First-principles data

* rock-salt SbY: DFT (r2SCAN) width of the hyperbolic range of photon energy 0.00 eV, chroma C* 1, lightness L* 69, redness a* 0.00, yellowness b* 1, least plasma energy over polarisations 2.12 eV
* AsCuTe in Pnma: r²SCAN+rVV10 width of the hyperbolic range of photon energy 0.00 eV, chroma C* 1, lightness L* 69, redness a* 1, yellowness b* 0.0, least plasma energy over polarisations 1.76 eV